Computed values

1. TlBiTe2 in R-3m: DFT-HSE06 ΔHf -0.3 eV per atom
2. Sn2K2S5 in C2/c: r2SCAN+rVV10 ΔHf -0.9 eV per atom
3. Ag2CrO4 in Pnma: rVV10 ΔHf -1.2 eV per atom; vs measured: formation enthalpy = -731.74 kJ/mol (298 K)
4. AlNdGe in I4_1md: HSE06+D3 ΔHf -0.9 eV per atom
5. KF in Fm-3m: MACE-MPA-0 (a learned potential that was trained on PBE), at its own relaxed structure and not DFT's ΔHf -2.7 eV per atom; vs measured: formation enthalpy = -568.6 kJ/mol, or -2.947 eV/atom (298 K)
6. Mg3Sb2 in P-3m1: rVV10 ΔHf -0.3 eV per atom; vs measured: formation enthalpy = -71.7 kcal/mol (298 K)
7. ZnTe in F-43m: DFT-PBE ΔHf -0.5 eV per atom; vs measured: formation enthalpy = -119.2 kJ/mol, or -0.6177 eV/atom (zincblende, 298 K)
8. orthorhombic palladium disulfide in Pbca: DFT-PBEsol ΔHf -0.3 eV per atom; vs measured: formation enthalpy = -19 kcal/mol